First-principles data

[HSE06] tetragonal YGa6AlN8 (P-42m), neutral Al-on-Ga antisite (Al_Ga) (site 1 of 3), 32-atom host supercell, chemical potentials taken from the elemental phases: formation energy = -1.81 eV
[HSE06] rhombohedral AcTlSe2 (R-3m), (11-20)-oriented surface, slab thickness = 6.8 Å: E_vac − E_CBM = 2.76 eV
[HSE06] orthorhombic LaSc2Ga4 (Immm), (100)-oriented surface, slab thickness = 4.1 Å: electronic density of states near the Fermi level (within about 0.2 eV) = 1.007 states/eV per atom
[BLYP] cubic NbRhCuIn (F-43m), (110)-oriented surface, slab thickness = 11.1 Å: WF = 3.80 eV
[HSE06] orthorhombic calcium fluoride hydride (Pmc2_1): density = 2.699 g/cc, nearest-neighbor distance averaged over all atoms = 2.302 angstrom, a-axis lattice constant = 3.596 angstrom, b = 6.912 angstrom, c lattice constant = 5.949 angstrom, mean F–neighbor distance (3 nearest neighbors) = 2.368 angstrom
[optB88-vdW] GeSi7C7Sn (Cm), neutral C vacancy (site 5 of 7), 48-atom cell: electronic density of states near the Fermi level (within about 0.4 eV) = 0.029 states/eV per atom
[optPBE-vdW] orthorhombic FeNiSnO4 (Imma), Cu substitutional on Fe (Cu_Fe), 1 out of 4 (remark: doubtful: it includes the strain energy of another functional's geometry): ΔE_sub = 0.09 eV
[HSE06] LaYCu2 (Fm-3m), (110) surface, 5.0 Å film: electronic density of states near the Fermi level (within about 0.2 eV) = 0.814 states/eV per atom